Calculated properties

Nb3Se2 (space group I4/mmm, tetragonal) by TM (remark: doubtful: it includes the strain energy of another functional's geometry) → formation energy -0.69 eV per atom